First-principles data

According to r2SCAN shifted to the HSE06 gap, Hf2FePtSb2 (I-42d) has a long-wavelength index of refraction of 3.97, a high-frequency dielectric constant of 15.8, a refractive index at 589 nm of 5.34, a birefringence in the long-wavelength limit of 0.043, a 589 nm birefringence of 0.064 and a photon energy hν at the 1 per micron onset of direct absorption of 2.08 eV.
According to r2SCAN shifted to the HSE06 gap, PbBiIO6 (P312) has a long-wavelength index of refraction of 2.16, a high-frequency dielectric constant of 4.65, a refractive index at 589 nm of 2.25, a birefringence in the long-wavelength limit of 0.139, a 589 nm birefringence of 0.162 and an Abbe number (νd) of 15.
According to r2SCAN+rVV10 shifted to the HSE06 gap, Sr2ZnAsP (Cmc21) has a long-wavelength index of refraction of 2.91, a high-frequency dielectric constant of 8.49, a refractive index at 589 nm of 3.39, a birefringence in the long-wavelength limit of 0.010, a 589 nm birefringence of 0.085 and a photon energy hν at the 1 per micron onset of direct absorption of 1.67 eV.
At the r2SCAN+rVV10 shifted to the HSE06 gap level, PbCu6O2(SeO3)2Cl5 (C2/m) shows a long-wavelength index of refraction of 2.02, a high-frequency dielectric constant of 4.08, a refractive index at 589 nm of 2.14, a birefringence in the long-wavelength limit of 0.154, a 589 nm birefringence of 0.228 and a photon energy hν at the 1 per micron onset of direct absorption of 2.44 eV.